| compound | space group | system | method | result |
|---|---|---|---|---|
| K2Ag2BH4 | R3m | - | r2SCAN+rVV10 | minimum plasma frequency over polarization directions 0.07 eV; flat-surface solar absorptance 59 %; −ε′/ε″ (633 nm) 0.45; R at 633 nm 44 %; daylight transmittance at a film thickness of 10 nm 74 %; 633 nm reflectivity contrast between light polarizations 44 points |
| half-Heusler MgCuBi | F-43m | - | r2SCAN+rVV10 | minimum plasma frequency over polarization directions 3.32 eV; flat-surface solar absorptance 50 %; −ε′/ε″ (250 nm) 0.74; ratio of the second-largest to the largest principal plasma energy 1 |
| K3Au2C6 | P-3m1 | - | r2SCAN+rVV10 | minimum plasma frequency over polarization directions 0.78 eV; flat-surface solar absorptance 66 %; −ε′/ε″ (633 nm) 0.00; R at 633 nm 5 % |
| RbTa2O2Cl4 | Pmm2 | - | r2SCAN+rVV10 | minimum plasma frequency over polarization directions 0.08 eV; flat-surface solar absorptance 69 %; −ε′/ε″ (633 nm) 0.00; R at 633 nm 37 % |
| RuIrP | F-43m | wavelength: 450, thickness: 10 | PBEsol | minimum plasma frequency over polarization directions 8.19 eV; R at 450 nm 48 %; −ε′/ε″ (450 nm) 0.02; lightness L* 73; a* 15; color coordinate b* 0.00 |
| Rb4HgC16 | P-3m1 | - | r2SCAN | minimum plasma frequency over polarization directions 0.24 eV; flat-surface solar absorptance 52 %; −ε′/ε″ (633 nm) 1.04; R at 633 nm 47 %; daylight transmittance at a film thickness of 10 nm 88 %; 633 nm reflectivity contrast between light polarizations 7 points |
| Na11Ni4Ga2Al | P-4m2 | wavelength: 555, thickness: 10 | r2SCAN+rVV10 | minimum plasma frequency over polarization directions 2.30 eV; ratio of the second-largest to the largest principal plasma energy 1; width of the photon-energy range with indefinite permittivity 0.00 eV |
| LiGaAl | Cmmm | wavelength: 250, thickness: 10 | PBEsol | minimum plasma frequency over polarization directions 7.44 eV; ratio of the second-largest to the largest principal plasma energy 0.97; R at 250 nm 79 %; −ε′/ε″ (250 nm) 2.57; lightness L* 90; a* -1 |
| SrNi2Sb2 | I4/mmm | - | r2SCAN+rVV10 | minimum plasma frequency over polarization directions 4.39 eV; flat-surface solar absorptance 48 %; −ε′/ε″ (532 nm) 0.12; R at 532 nm 46 %; daylight transmittance at a film thickness of 10 nm 39 %; 532 nm reflectivity contrast between light polarizations 4 points |
| K2Au | I4/mcm | - | r2SCAN | minimum plasma frequency over polarization directions 2.29 eV; flat-surface solar absorptance 59 %; −ε′/ε″ (555 nm) 0.00; R at 555 nm 38 %; daylight transmittance at a film thickness of 10 nm 73 %; 555 nm reflectivity contrast between light polarizations 26 points |
| Cs4MgC16 | P-3m1 | - | r2SCAN | minimum plasma frequency over polarization directions 0.62 eV; flat-surface solar absorptance 54 %; −ε′/ε″ (633 nm) 0.12; R at 633 nm 25 %; daylight transmittance at a film thickness of 10 nm 81 %; 633 nm reflectivity contrast between light polarizations 31 points |
| BaHg2Tl6 | P-31m | wavelength: 633, thickness: 10 | r2SCAN | minimum plasma frequency over polarization directions 4.48 eV; ratio of the second-largest to the largest principal plasma energy 1; R at 633 nm 77 %; −ε′/ε″ (633 nm) 1.21; lightness L* 90; a* 0.00 |
| ordered PdIn0.8Ga0.2 | P4/mmm | wavelength: 800, thickness: 10 | r2SCAN | minimum plasma frequency over polarization directions 6.43 eV; ratio of the second-largest to the largest principal plasma energy 1; R at 800 nm 86 %; −ε′/ε″ (800 nm) 2.82; lightness L* 74; a* 3 |
| BaIn | Pm-3m | wavelength: 633, thickness: 10 | PBE | minimum plasma frequency over polarization directions 4.23 eV; R at 633 nm 73 %; −ε′/ε″ (633 nm) 1.12; lightness L* 87; a* -4; color coordinate b* 14 |
| La4Zn3As8 | P-42m | wavelength: 633, thickness: 10 | r2SCAN+rVV10 | minimum plasma frequency over polarization directions 1.12 eV; R at 633 nm 32 %; −ε′/ε″ (633 nm) 0.00; lightness L* 66; a* -2; color coordinate b* -5 |
| MoNiP8 | P-31c | wavelength: 633, thickness: 10 | PBEsol | minimum plasma frequency over polarization directions 1.55 eV; ratio of the second-largest to the largest principal plasma energy 0.91; R at 633 nm 53 %; −ε′/ε″ (633 nm) 0.00; lightness L* 77; a* 1 |